Compound & Symmetry & Case & Method & Remark & Result & lab value \\
\hline
orthorhombic Ag$_{6}$SnSb & Pmm2, #25 & - & DFT (PBE) & - & average DOS within approximately ±0.4 eV of the Fermi level 0.273 states/eV per atom & - \\
trigonal manganese selenide (MnSe) & P-3m1, #164 & neutral Se vacancy, 36-atom host supercell & DFT-LDA & - & total magnetic moment per cell 0.000 Bohr magnetons; maximum local spin moment 4.424 Bohr magnetons & - \\
GeBiSbTe4 & R3m & neutral Te vacancy (next to 3 Ge and 3 Sb), 28-atom cell, from the pure elements & r2SCAN+rVV10 & - & E$_{form}$ 2.23 eV & - \\
orthorhombic silicon carbide (SiC) & Ama2, #40 & (100) face, d$_{slab}$ = 4.3 Å & PET-OMat-S (machine-learned potential) & - & surface energy per unit area 0.49 J m-2 & SiC (hexagonal, P63mc): mean surface energy 3 J/m² \\
orthorhombic nickel monoboride (NiB) & Cmcm, #63 & (001) face, d$_{slab}$ = 7.4 Å & DFT-LDA & - & average DOS within approximately ±0.2 eV of the Fermi level 0.331 states/eV per atom & - \\
orthorhombic MgCuAg & Imma, #74 & - & DFT (PBE) & doubtful: it includes the strain energy of another functional's geometry & mixing energy relative to MgCu$_{2}$ and MgAg$_{2}$ in the Fd-3m structure 28.51 meV/atom & - \\
rhombohedral Pb$_{2}$SeTe & R-3m, #166 & - & DFT (PBE) & doubtful: it includes the strain energy of another functional's geometry & heat of formation -0.47 eV/atom & - \\
D022 VPt$_{3}$ & I4/mmm, #139 & (100) face, d$_{slab}$ = 3.8 Å & DFT (PBEsol) & - & magnetization M 0.22 μ_B/atom & - \\